DFT (PBEsol) gives tetragonal Ag1 Ir1 Ni6 [P4/mmm] a theoretical band gap of 0.0 eV.

DD-RSH-CAM+SOC predicts that SnPt2S3Se3 [P3m1] (-2.4% biaxial strain in the (0001) plane, other dimensions held) has a theoretical band gap of 1.1 eV.